Calculated properties

bare p(2×2) buckled-dimer (100) surface of silicon modified by adding 6.8 bromine atoms per square nanometer, recoil ejection of SiBr from the surface, whole SiBr group kicked along the outward surface normal, 3 Si–Si bonds to the surface, group's Si atom 2.10 Å below the topmost atom, 1.18 nm² cell, 0 K | r2SCAN (remark: Bader's method divides the host's own bonds unreliably) | Bader charge of the kicked Si (before the kick): 0.59 e | mean Bader charge of the Si bonded to it (before the kick): 0.21 e
SnS2 (space group P-3m1), 1T, tensile strain along [10-10] with all other stresses allowed to relax | r2SCAN+rVV10 (remark: not checked against measurements; in r2SCAN+rVV10 an instability sets in before the peak) | engineering tensile strain at the peak stress: 17.5 %
Al(CH3)3 adsorbed on Al-terminated γ-TiAl(110) precovered with 4.4 N(CH3)2 per nm², supercell area of 1.37 nm² | RPBE//rev-vdW-DF2 (remark: the same calculation in rev-vdW-DF2 missed its lab check on clean surfaces; an adsorbed state may be short-lived; it may split as it lands; it binds differently on the clean surface) | change in adsorption energy from the clean surface (positive if weaker): 0.33 eV
a shorted capacitor of polar (Pca21) HfO2 (001) between Mo(110) electrodes, 8 cation planes thick, bcc Mo strained to fit the film, abrupt single-domain model, polarization counted from cubic fluorite, with 1/2 H added for each outermost cation at its top interface, polarized away from the top interface | RPBE on r2SCAN+rVV10 geometries (remark: not checked against measurements) | shift of the top interface's electron barrier from the stoichiometric interface's: -0.11 eV
beta-Ga2O3 (space group C2/m), Hg on Ga's site, charge 0, spin 1/2, on the Ga site with 6 O at a mean 2.00 Å, about C1 symmetry, nucleus: O with 3 Ga at 1.88 to 2.13 Å and 1 Hg at 2.15 Å, 2.15 Å from the atom with the most spin | HSE06 | isotropic ¹⁷O hyperfine coupling a: -47.1 MHz | axial ¹⁷O hyperfine coupling b (A∥ = a + 2b): -35.3 MHz | quadrupole coupling eQVzz/h of ¹⁷O: 3.23 MHz | field-gradient asymmetry η: 0.83 | net spin on the atom (in its Voronoi cell): 0.207 electrons | net s spin on the atom (in its PAW sphere): 0.007 electrons
isolated system of one neutral lutetium atom and one neutral lead atom, lowest-energy state found, classical scattering from the repulsive branch, as a function of c.m. collision energy | scalar-relativistic ωB97M-V (remark: not checked against measurements) | momentum-transfer cross section (at 100 eV): 5.92 Å² | momentum-transfer cross section (at 300 eV): 3.83 Å² | momentum-transfer cross section (at 1000 eV): 2.24 Å² | momentum-transfer cross section (at 3000 eV): 1.31 Å²
uncovered (0001) face of cobalt, S atom (bonded to 3 Co of the surface) of reacted SOCl2 (split into S (on Co), O (on Co) and 2 × Cl (on Co)), adsorbate coverage of 1.19 per nm² | r2SCAN ΔSCF on r2SCAN+rVV10 geometries (remark: not checked against measurements; other products may be lower) | core-level S 2p3/2 binding-energy shift (relative to S bonded to O and 2 Cl in gaseous SOCl2, after adding the adsorbate-free surface's work function): -8.57 eV | initial-state part of the S 2p3/2 shift (relative to S bonded to O and 2 Cl in gaseous SOCl2, after adding the adsorbate-free surface's work function): -4.52 eV | final-state (screening) part of the S 2p3/2 shift (relative to S bonded to O and 2 Cl in gaseous SOCl2, after adding the adsorbate-free surface's work function): -4.05 eV
bare, unpassivated (110) GaAs, surface Ga atom (bonded to 3 As, and to F of the adsorbate; 0.2 Å below the adsorbate-free surface's top heavy atom) beside reacted F2 (split into F (on As) and F (on Ga)), adsorbate coverage of 0.74 per nm² | PBEsol ΔSCF on r2SCAN+rVV10 geometries (remark: its lab check passed, but had no case like this; its calibration, in a metal, may not carry over; other products may be lower) | core-level Ga 2p3/2 binding energy (from the vacuum level of the adsorbate-free surface, calibrated to one measured line): 1121.61 eV
β-Si3N4 (space group P63/m), interstitial H next to interstitial H, net spin 1 μB at charge -1 and 0 μB at charge -2, in a metastable form at charge -1 | HISS (remark: one charge is never the lowest (negative U); the pair isn't bound at some charges; other motions may carry the capture; the carrier moves to other atoms on the way, and a lower barrier may exist; such barriers missed their lab check, and real ones can be far lower) | Marcus capture barrier (hole capture at charge -2): 0.31 eV
Ir atom inserted into amorphous Na2Si2O5, EF − E_VBM = Eg/2 | DD-PBE0 on r2SCAN geometries (remark: not checked against measurements; a learned potential made the glass; an electronic state is unsure) | most stable charge state: 2 e
amorphous In-Ga oxide (In:Ga = 3:1), O atom (neighbours Ga at 1.83 Å (which has 3 O), In at 2.13 Å (5 O), In at 2.13 Å (6 O); 2.98 Å from the defect) at an O vacancy with one H 3.9 Å away (charge 0; as H on metal; the missing O was bonded to 1 In and 2 Ga; the metals nearest to the vacant site are Ga at 1.4 Å, In at 2.2 Å, In at 2.5 Å, In at 2.6 Å and In at 3.6 Å) | LAK on r2SCAN geometries (remark: a learned potential made the glass; this form is never the stable one in HSE06) | net s spin on the atom (in its PAW sphere): 0.005 electrons | net p spin on the atom (in its PAW sphere): 0.058 electrons
single Bi adatom at an A step (with a square microfacet) of Au(111) | transition-state theory on RPBE with r2SCAN+rVV10's prefactor (remark: the same calculation in r2SCAN+rVV10 missed its lab check on barriers) | rate per path of hopping on the terrace (25 °C): 1.6e+10 s⁻¹ | rate per path of hopping on the terrace (100 °C): 4.1e+10 s⁻¹